First-principles data

At the TASK level, an O vacancy with added H near the interface of orthorhombic Hf0.5Zr0.5O2(100) on amorphous Al2O3 (0.7 Å into the amorphous Al2O3 from interface 1) (remark: one site in one model; a metastable level in HSE06; the passivant doesn't stay bonded at the defect; its depth differs with its charge; the same calculation in HSE06 missed its lab check) shows a thermodynamic transition level (+3/+2) with respect to the valence band maximum of orthorhombic Hf0.5Zr0.5O2 of 3.86 eV.